Calculated properties

With DFT-r2SCAN, we obtain for a (221)-oriented PdF2-type nickelous fluoride surface a surface energy of 0.9 J/m². Calculations on a (210)-oriented La<sub>3</sub>Pd<sub>3</sub>Se<sub>4</sub> surface [No. 220] with DFT-r2SCAN yield a surface energy of 0.6 J/m². Calculations on a (100)-oriented Ca<sub>3</sub>ReN<sub>3</sub> surface [No. 63] with DFT-r2SCAN yield a surface energy of 1.1 J/m². Calculations on a (116)-oriented Zr<sub>6</sub>RuOs<sub>2</sub> surface [No. 140] with DFT-r2SCAN yield a surface energy of 2.1 J/m². Calculations on a (211)-oriented TaZn<sub>2</sub> surface [No. 227] with r²SCAN+rVV10 yield a surface energy of 2.5 J/m². Calculations on a (320)-oriented ordered BeTe<sub>0.5</sub>Se<sub>0.5</sub> surface [No. 33] with r²SCAN+rVV10 yield a surface energy of 0.6 J/m². Calculations on a (211)-oriented LiIn<sub>2</sub>S<sub>4</sub> surface [No. 227] with r²SCAN+rVV10 yield a surface energy of 0.3 J/m². Calculations on a (100)-oriented Ni<sub>8</sub>Pt surface [No. 139] with DFT-r2SCAN yield a surface energy of 2.4 J/m². With DFT-r2SCAN, we obtain for a (01-13)-oriented Sc<sub>3</sub>CN surface [No. 156] a surface energy of 1.3 J/m². With r²SCAN+rVV10, we obtain for a (10-3)-oriented ordered In<sub>0.2</sub>Al<sub>0.8</sub>As surface [No. 4] a surface energy of 0.8 J/m². Calculations on the (01-11) surface of KPrSnTeSe2 [P3m1] with r²SCAN+rVV10 yield a surface energy of 0.5 J/m². With DFT-r2SCAN, we obtain for a (20-1)-oriented TlSc<sub>3</sub>Te<sub>5</sub> surface [No. 12] a surface energy of 0.4 J/m². With DFT-r2SCAN, we obtain for a (001)-oriented MoTc<sub>4</sub>Si<sub>3</sub> surface [No. 12] a surface energy of 2.3 J/m². With r²SCAN+rVV10, we obtain for a (010)-oriented Cd<sub>4</sub>SiAs<sub>4</sub> surface [No. 4] a surface energy of 0.6 J/m². With r²SCAN+rVV10, we obtain for a (100)-oriented Ag<sub>3</sub>InGa<sub>2</sub>Se<sub>6</sub> surface [No. 82] (remark: perhaps lowered by a distortion) a surface energy of 0.7 J/m². Calculations on a (111)-oriented Cs<sub>2</sub>Ge<sub>2</sub>Te<sub>5</sub> surface [No. 15] with r²SCAN+rVV10 yield a surface energy of 0.2 J/m². Calculations on a (10-11)-oriented lithium calcium orthophosphate surface [No. 173] with DFT-r2SCAN yield a surface energy of 0.8 J/m². Calculations on a (001)-oriented TlYS<sub>4</sub> surface [No. 140] with r²SCAN+rVV10 yield a surface energy of 0.3 J/m². With DFT-r2SCAN, we obtain for a (001)-oriented ScZrN<sub>2</sub> surface [No. 123] a surface energy of 1.6 J/m². Calculations on a (100)-oriented Ta<sub>2</sub>VN<sub>5</sub> surface [No. 63] with DFT-r2SCAN yield a surface energy of 1.1 J/m². Calculations on a (103)-oriented Sc<sub>3</sub>As<sub>2</sub>S surface [No. 71] with r²SCAN+rVV10 yield a surface energy of 0.9 J/m². With DFT-r2SCAN, we obtain for a (103)-oriented Li<sub>4</sub>Al<sub>8</sub>Nb<sub>3</sub>VN<sub>16</sub> surface [No. 4] a surface energy of 1.9 J/m². Calculations on a (012)-oriented K<sub>4</sub>Pd<sub>2</sub>PoSe<sub>2</sub>S surface [No. 25] with r²SCAN+rVV10 (remark: may be polar) yield a surface energy of 0.5 J/m². With DFT-r2SCAN, we obtain for a (11-20)-oriented HfMnNi<sub>4</sub>Ga<sub>2</sub> surface [No. 166] a surface energy of 1.7 J/m². Calculations on a (110)-oriented rutile magnesium difluoride surface [No. 136] with DFT-r2SCAN yield a surface energy of 0.8 J/m². Calculations on a (102)-oriented CuHgZnAlS<sub>4</sub> surface [No. 82] with r²SCAN+rVV10 yield a surface energy of 0.7 J/m². Calculations on a (110)-oriented lanthanum metaborate surface [No. 5] with DFT-r2SCAN (remark: may be polar) yield a surface energy of 1.1 J/m². Calculations on a (11-20)-oriented thallous triiodide surface [No. 165] with r²SCAN+rVV10 yield a surface energy of 0.2 J/m². With r²SCAN+rVV10, we obtain for a (001)-oriented CsAu<sub>2</sub>Cd<sub>2</sub> surface [No. 139] a surface energy of 0.5 J/m². Calculations on a (113)-oriented In<sub>8</sub>Sn<sub>2</sub>O<sub>15</sub> surface [No. 15] with DFT-r2SCAN yield a surface energy of 0.8 J/m². With DFT-r2SCAN, we obtain for the (10-14) surface of CsK7Br2 [R-3m] a surface energy of 0.1 J/m². With DFT-r2SCAN, we obtain for a (210)-oriented V<sub>2</sub>W surface [No. 227] a surface energy of 3.4 J/m².